DFT results

compound  symmetry  case  method  remark  result
GaAlN₂  P3m1, #156  -1.5% uniaxial strain along [1-100]  DFT (PBEsol)  -  mean transverse strain 0.377 %
Y₂TaAsO₈  Cm, #8  -3% biaxial strain in the (100) plane  DFT (PBE)  -  longest distance from O to its first shell of neighbours 2.291 Å; strain normal to the (100) plane 3.785 %
CuInF4  Cmmm  -  DFT (PBE)  -  net magnetic moment 0.0 μB per atom
BaSrHf₂O₆  P4/mmm, #123  +1% uniaxial strain along [010]  DFT (PBE)  -  mean transverse strain -0.247 %
RuCoNi₂Al₅  Pmm2, #25  -  DFT (PBEsol)  -  volume 15 Å³ per atom
HfZrO₄  Cmmm, #65  at 8 GPa  DFT (PBEsol)  -  lattice constant a 6.735 Å; lattice constant b 6.747 Å; lattice constant c 3.199 Å; density 7.625 g/cm³; mean distance to the nearest neighbour 2.055 Å; shortest distance from O to its first shell of neighbours 2.044 Å
AgAuBr₂  P3m1, #156  -  PBE0  doubtful: the step to a band edge, which was taken from another method's bands, may not hold here  calculated band gap 1.6 eV
PtCu₄  Immm, #71  +2.4% biaxial strain in the (001) plane  EAM (force field)  doubtful: it relaxed to a cell whose proportions differ from the given one's by over 8%  volume 12 Å³ per atom